DFT results

Task: estimate the ωB97M-V/SMD//B3LYP-D4 with no outer waters result for the aqueous [Cd(C₃H₄N₂)(H₂O)₅]²⁺ ion (octahedral, singlet, ligand bound by 1 ring N, protonated at ring N; ligand, in any protonation state: imidazole).
Answer: Wiberg bond order from Cd to the ligand's ring N 0.20, lowest Wiberg bond order from Cd to water 0.09 and highest Wiberg bond order from Cd to water 0.11